amorphous InGaZnO4 of low density (5.24 g/cm³), In atom (bonded to 5 O at 2.06 to 2.25 Å), defect-free, quenched sample 7 / LAK on r2SCAN geometries (remark: such values missed their lab check, which had only other elements; a learned potential made the glass) / ¹¹⁵In quadrupolar coupling constant C_Q 182 MHz
non-crystalline In-Zn oxide of metal composition In:Zn = 2:1, In atom (bonded to 5 O and 1 H; to 5 O without the defect; 2.02 Å from the defect) at an O vacancy holding two H (charge 0; as two H on metals; the missing O was bonded to 4 In; nearest metals In at 2.1 Å, In at 2.2 Å, In at 2.7 Å, In at 3.0 Å and In at 3.5 Å) / HSE06 on r2SCAN geometries (remark: such values missed their lab check, which had only other elements; a learned potential made the glass; the structure isn't a minimum in HSE06) / ¹¹⁵In quadrupolar coupling constant C_Q -130 MHz
non-crystalline In-Ga oxide of metal composition In:Ga = 2:1, In atom (bonded to 5 O at 2.06 to 2.22 Å), pristine structure from quench run 2 / HSE06 on r2SCAN geometries (remark: such values missed their lab check, which had only other elements; a learned potential made the glass) / ¹¹⁵In quadrupolar coupling constant C_Q 213 MHz
non-crystalline In-Zn oxide of metal composition In:Zn = 1:1, In atom (neighbours O at 2.11, 2.11, 2.18 and 2.20 Å; H at 1.86 Å; nearest metal Zn at 3.03 Å; 1.86 Å from the defect) at an O vacancy holding one H (charge +1; as H on metal; the missing O was bonded to 2 In and 1 Zn; nearest metals Zn at 1.9 Å, In at 1.9 Å, In at 2.1 Å, Zn at 3.4 Å and Zn at 3.5 Å) / r2SCAN meta-GGA (remark: such values missed their lab check, which had only other elements; a learned potential made the glass) / ¹¹⁵In quadrupolar coupling constant C_Q -160 MHz / asymmetry ηQ of the quadrupole coupling tensor 0.46
amorphous multicomponent oxide with In, Ga and Zn cations in a mole ratio of 2:1:2, In atom (bonded to 6 O at 2.09 to 2.32 Å), pristine structure from quench run 2 / LAK on r2SCAN geometries (remark: such values missed their lab check, which had only other elements; a learned potential made the glass) / ¹¹⁵In quadrupolar coupling constant C_Q 172 MHz
amorphous-phase In2O3, In atom (bonded to 6 O at 2.12 to 2.25 Å), pristine structure from quench run 1 / LAK on r2SCAN geometries (remark: such values missed their lab check, which had only other elements; a learned potential made the glass; the sign means little, as η is near 1) / ¹¹⁵In quadrupolar coupling constant C_Q -125 MHz
amorphous multicomponent oxide with In, Ga and Zn cations in a mole ratio of 10:1:1, In atom (bonded to 5 O at 2.05 to 2.16 Å), pristine structure from quench run 1 / HSE06 on r2SCAN geometries (remark: such values missed their lab check, which had only other elements; a learned potential made the glass) / ¹¹⁵In quadrupolar coupling constant C_Q -216 MHz
amorphous In-Ga-Zn oxide (In:Ga:Zn = 4:2:3), In atom (bonded to 5 O; 3.40 Å from the defect) at interstitial H (charge -1; as a hydroxyl; nearest metals Ga at 2.2 Å, Zn at 2.2 Å, Ga at 2.5 Å, Zn at 2.6 Å and In at 3.1 Å) / LAK on r2SCAN geometries (remark: such values missed their lab check, which had only other elements; a learned potential made the glass; metals trap two of the electrons, and in HSE06 such forms are almost never as stable as charge +1; includes a lasting rearrangement of the glass) / ¹¹⁵In quadrupolar coupling constant C_Q -292 MHz
amorphous multicomponent oxide with In, Ga and Zn cations in a mole ratio of 3:1:2, In atom (with a share of the trapped electrons; neighbours O at 2.07, 2.22 and 2.39 Å; nearest metal Zn at 2.75 Å; 1.7 Å from the defect) at an O vacancy (charge 0; the missing O was bonded to 1 In, 2 Ga and 1 Zn; nearest metals In at 1.7 Å, Ga at 2.0 Å, Zn at 2.1 Å, Ga at 2.2 Å and In at 3.7 Å) / HSE06 on r2SCAN geometries (remark: such values missed their lab check, which had only other elements; a learned potential made the glass; it may ionize in a larger cell) / ¹¹⁵In quadrupolar coupling constant C_Q -451 MHz / asymmetry ηQ of the quadrupole coupling tensor 0.49
amorphous In-Ga oxide (In:Ga = 3:1), In atom (bonded to 6 O; 3.21 Å from the defect) at interstitial H (charge +1; as a hydroxyl; nearest metals In at 2.6 Å, In at 2.6 Å, Ga at 2.8 Å, In at 2.8 Å and In at 3.2 Å) / LAK on r2SCAN geometries (remark: such values missed their lab check, which had only other elements; a learned potential made the glass; includes a lasting rearrangement of the glass; the sign means little, as η is near 1) / ¹¹⁵In quadrupolar coupling constant C_Q 146 MHz
amorphous multicomponent oxide with In, Ga and Zn cations in a mole ratio of 5:1:6, In atom (bonded to 5 O; 3.82 Å from the defect) at an O vacancy holding one H (charge -1; as H on metal; the missing O was bonded to 2 In and 2 Zn; nearest metals Zn at 1.8 Å, In at 2.0 Å, Zn at 2.3 Å, In at 2.7 Å and In at 3.7 Å) / r2SCAN meta-GGA (remark: such values missed their lab check, which had only other elements; a learned potential made the glass; it may ionize in a larger cell; metals trap two of the electrons, and in HSE06 such forms are almost never as stable as charge +1) / ¹¹⁵In quadrupolar coupling constant C_Q 208 MHz / asymmetry ηQ of the quadrupole coupling tensor 0.46
amorphous In-Ga-Zn oxide (In:Ga:Zn = 2:3:1), In atom (bonded to 6 O; 3.47 Å from the defect) at an O vacancy holding one H (charge +1; as H on metal; the missing O was bonded to 2 In, 1 Ga and 1 Zn; nearest metals Ga at 1.8 Å, In at 2.1 Å, Zn at 2.5 Å, In at 2.5 Å and In at 3.6 Å) / LAK on r2SCAN geometries (remark: such values missed their lab check, which had only other elements; a learned potential made the glass) / ¹¹⁵In quadrupolar coupling constant C_Q 90 MHz
amorphous In-Zn oxide (In:Zn = 1:3), In atom (with a share of the trapped electrons; neighbours O at 2.08, 2.12, 2.22 and 2.33 Å; nearest metal In at 2.79 Å; 2.96 Å from the defect) at interstitial H (charge -1; as a hydroxyl; nearest metals Zn at 2.4 Å, Zn at 2.5 Å, Zn at 2.6 Å, Zn at 2.6 Å and Zn at 2.7 Å) / r2SCAN meta-GGA (remark: such values missed their lab check, which had only other elements; a learned potential made the glass; it may ionize in a larger cell; metals trap two of the electrons, and in HSE06 such forms are almost never as stable as charge +1) / ¹¹⁵In quadrupolar coupling constant C_Q 183 MHz / asymmetry ηQ of the quadrupole coupling tensor 0.58
amorphous In-Ga-Zn oxide (In:Ga:Zn = 2:1:1), In atom (bonded to 5 O; to 6 O without the defect; 2.39 Å from the defect) at an O vacancy (charge 0; the missing O was bonded to 2 In, 1 Ga and 1 Zn; nearest metals Zn at 1.4 Å, In at 2.3 Å, In at 2.4 Å, Ga at 2.4 Å and Zn at 3.5 Å) / r2SCAN meta-GGA (remark: such values missed their lab check, which had only other elements; a learned potential made the glass; it may ionize in a larger cell) / ¹¹⁵In quadrupolar coupling constant C_Q 152 MHz / asymmetry ηQ of the quadrupole coupling tensor 0.42
amorphous multicomponent oxide with In, Ga and Zn cations in a mole ratio of 3:1:1, In atom (bonded to 5 O; to 6 O without the defect; 2.56 Å from the defect) at an O vacancy (charge 0; the missing O was bonded to 4 In; nearest metals In at 1.9 Å, In at 2.0 Å, In at 2.6 Å, In at 2.6 Å and In at 3.6 Å) / LAK on r2SCAN geometries (remark: such values missed their lab check, which had only other elements; a learned potential made the glass) / ¹¹⁵In quadrupolar coupling constant C_Q 224 MHz
non-crystalline In-Zn oxide of metal composition In:Zn = 1:5, In atom (bonded to 5 O at 2.09 to 2.26 Å), pristine structure from quench run 2 / HSE06 on r2SCAN geometries (remark: such values missed their lab check, which had only other elements; a learned potential made the glass; the sign means little, as η is near 1) / ¹¹⁵In quadrupolar coupling constant C_Q 183 MHz